## RuNi4Ga5 in P4/mmm, (110) surface, 6.2 Å film
r2SCAN+rVV10 results
density of states within about 0.2 eV of the Fermi energy: 0.545 states/eV per atom

## Ca2SrTe3 in P-3m1
HSE12s+SOC results
calculated VBM–CBM gap: 2.1 eV

## TaTiC2 in I4_1/amd, N-for-C substitution, 1 in 16
DFT-LDA results
density of states within about 0.4 eV of the Fermi energy: 0.285 states/eV per atom

## Fe4EuCaSi4 in Cmmm
PET-OMat-S (machine-learned potential) results
ΔEf: -0.5 eV/atom

## ScTiCo2 in P4/mmm, (110) surface, 4.2 Å film
rMS-RPBEl results
remark: doubtful
density of states within about 0.2 eV of the Fermi energy: 0.805 states/eV per atom
spin polarization near the Fermi level: -28.13 %
largest local magnetic moment (spin contribution): 1.044 μB

## Ag2ZnIn in I4/mmm, (100) surface, 4.1 Å film
HSE06 hybrid DFT results
remark: doubtful
density of states within about 0.2 eV of the Fermi energy: 0.371 states/eV per atom

## Au2Ba8P2TeSeS2 in Pm
HSE06 hybrid DFT results
atomic volume: 37 Å³/atom

## UO2Br in Cmcm, sheet, 1 layer
HSE06+D3(BJ) results
CBM depth below vacuum: 5.4 eV

## Zn3Au9La in P-1, neutral Au self-interstitial, 26-atom cell, from the pure elements
r2SCAN+SOC results
remark: doubtful: it includes the strain energy of another functional's geometry
defect formation enthalpy ΔHf: 1.3 eV

## NiV5 in C2/m, Ta-for-vanadium substitution (site 1 of 3), 1 in 20
r2SCAN meta-GGA results
substitution energy E_sub: 0.2 eV

## (11-20) Ga2Au2HfLa surface in P-6m2, 8.9 Å film
r2SCAN meta-GGA results
density of states within about 0.2 eV of the Fermi energy: 0.740 states/eV per atom

## GaPdBa, (110)-cut slab, about 10 Å thick (on the ordered crystal's own axes), with La for the outermost Ba
BEEF-vdW results
density of states within about 0.2 eV of the Fermi energy: 0.703 states/eV per atom

## Al3V5 in I4/mmm
r2SCAN meta-GGA results
a: 3.677 Å
lattice constant c: 16.46 Å
crystallographic density Dx: 5.010 g/cc
mean nearest-neighbor separation: 2.600 Å
shortest interatomic distance d_min: 2.600 Å

## Cu2YMg2Ge2 in R-3m
BEEF-vdW results
remark: doubtful: it includes the strain energy of another functional's geometry
ΔEf: -0.4 eV/atom

## Au7Al5 in C2/m, Si substituting for Al (12-fold site), 1 in 15
r2SCAN meta-GGA results
a: 13.09 Å
b: 3.411 Å
lattice constant c: 10.63 Å
mean dopant-site bond length (CN = 12): 2.917 Å
volume change per atom: 0.938 %

## RbKCuAuCl2Br4 in I-4m2
HSE06 hybrid DFT results
crystallographic density Dx: 4.118 g/cc
mean nearest-neighbor separation: 2.639 Å
average distance from Rb to its 12 nearest neighbors: 3.828 Å
average distance from K to its 12 nearest neighbors: 3.828 Å

## Al11Co in P-3m1, Pt-for-Co substitution, 1 in 4
MS-PBEl results
density of states within about 0.4 eV of the Fermi energy: 0.408 states/eV per atom
spin polarization near the Fermi level: -2.37 %
largest local magnetic moment (spin contribution): 0.892 μB

## (10-10) Cu3LaGe2 surface in P6_3/mmc, 7.1 Å film
DFT (PBEsol) results
WF: 3.5 eV

## PbSe2 in I4/mcm
HSE06 hybrid DFT results
calculated largest energy gap near the Fermi level: 0.273 eV
calculated E_LUMO − E_HOMO: 0.273 eV

## Bi2S2Se in R-3m, sheet, 1 layer
r2SCAN+D4 results
ΔEf: -0.4 eV/atom

## GaNiNa2F7 in Imma
DFT (PBEsol) results
remark: not the ground state
calculated largest energy gap near the Fermi level: 1.314 eV
calculated E_LUMO − E_HOMO: 1.314 eV

## (110) WSb2S surface in C2/m, 9.4 Å film
r2SCAN meta-GGA results
calculated VBM–CBM gap: 0.0 eV

## Zn4Y3Mg in R-3m, neutral Y-on-Mg antisite defect, 32-atom cell
r2SCAN+SOC results
density of states within about 0.4 eV of the Fermi energy: 0.620 states/eV per atom

## CuFe2Hf3 in P4/mmm, neutral Cu-on-Fe antisite defect, 24-atom cell
r2SCAN meta-GGA results
average outward breathing displacement of the defect's nearest neighbours: 0.027 Å
largest displacement of a host atom: 0.061 Å